According to r2SCAN+rVV10, hexagonal ZrTiTe2 (space group P-6m2) has a cell volume per atom of 22.5 Å3/atom.
At the HSE06 with spin-orbit coupling level, tetragonal Ag2ZnSiTe4 (space group I-4) shows an offset of the lowest direct bandgap above the fundamental bandgap (HSE06 hybrid functional with spin–orbit interaction) of 0.00 eV and a HSE06 band gap reduction due to spin-orbit coupling of 0.22 eV.
According to r2SCAN, orthorhombic Nd8V7SiO32 (space group Pmm2) (remark: 4f moments left out; the magnetic order is undecided) has a maximum magnetic moment on an individual atom of 0.19 μ_B, a saturation magnetization of 0.02 T and an energy gain of the FM state over the most stable alternative spin configuration of 0.0 meV per magnetic atom.
According to r2SCAN, monoclinic Ag2Al2O5(100) (space group C2/m) has a VBM depth below vacuum of 6.23 eV.
According to r2SCAN+rVV10, tetragonal Ta3S2 (space group I4/mmm) has an E_f of -0.75 eV per atom.
According to r2SCAN, orthorhombic Mn3N (space group Cmmm) has a maximum magnetic moment on an individual atom of 4.06 μ_B, a saturation magnetization of 0.06 T, an abs((N_↑ − N_↓)/(N_↑ + N_↓)) at EF of 25 % and an energy gain of the FM state over the most stable alternative spin configuration of -159 meV per magnetic atom.
At the a fit to the RPA's screening (on r2SCAN's bands) level, rhombohedral Sr3Ta4O12F2 (space group R-3m) shows an inverse screening radius of 1.34 Å⁻¹.
According to r2SCAN+rVV10, trigonal Pr3RhTe4(20-21) (space group P3_2) has an E_surf of 0.85 J/m^2.
At the r2SCAN level, hexagonal NbMnSi (space group P-62m) shows a maximum magnetic moment on an individual atom of 2.82 μ_B, a saturation magnetization of 0.00 T, an abs((N_↑ − N_↓)/(N_↑ + N_↓)) at EF of 0.00 % and an energy gain of the FM state over the most stable alternative spin configuration of -80 meV per magnetic atom.
According to r2SCAN, orthorhombic Ti3AgAu2Al3(312) (space group Cmcm) has an E_vac − EF of 4.32 eV.
At the r2SCAN level, rhombohedral Ti9Be4C9 (space group R-3m) shows a net magnetization of 0.00 μB per atom.
At the r2SCAN level, cubic ScMgCu4(311) (space group F-43m) shows an E_surf of 1.59 J/m^2.
At the HSE06 level, tetragonal BaPbS2 (space group I4_1/amd) shows a theoretical VBM–CBM gap of 2.38 eV.
According to r2SCAN, orthorhombic Be2TaN3 (space group Cmc2_1) has a net magnetization of 0.00 μB per atom.
According to r2SCAN, tetragonal Y2Pd5Si2 (space group P4/mmm) has a compression modulus of 136 GPa.
According to r2SCAN, orthorhombic Al18AsN17 (space group Pmc2_1) has a cell volume per atom of 10.9 Å3/atom.
At the r2SCAN level, sinhalite (MgAlO(BO3)) shows an E_f of -3.00 eV per atom.
According to r2SCAN+rVV10, orthorhombic Cs2NaInBi2(010) (space group Ibam) has an E_surf of 0.16 J/m^2.
At the HSE06 level, triclinic Y16In15AlO48 (space group P-1) shows an E_f of -2.66 eV per atom.
At the r2SCAN level, monoclinic La4CuAl3O12 (space group C2/c) shows a theoretical density of 6.69 g/cm3, an E_hull (compound itself excluded from the hull) of 20 meV atom⁻¹ and a cohesive energy per atom of 6.48 eV per atom.
According to r2SCAN, triclinic Ca4Y4Mn3SnNb4O24 (space group P1) has a compression modulus of 137 GPa.
According to band alignment (HSE06, as a correction to r2SCAN+rVV10), rhombohedral Pb3O2(OH)2(11-20) (space group R3c) has a minimum band offset relative to GaAs (HSE06) of 0.06 eV, a VBO for holes coming from GaAs (HSE06, most stable face) of 0.06 eV and a ΔEc relative to GaAs (HSE06, most stable surface) of 1.45 eV.
At the r2SCAN level, half-Heusler LiGaSn(210) (space group F-43m) shows an E_surf of 0.83 J/m^2.
According to r2SCAN, Hf2PbB3 (space group P-6m2) has a theoretical density of 11.82 g/cm3, an E_hull (compound itself excluded from the hull) of 60 meV atom⁻¹, a cohesive energy per atom of 6.46 eV per atom and an electronic density of states at the Fermi level N(EF) of 0.29 per eV per atom.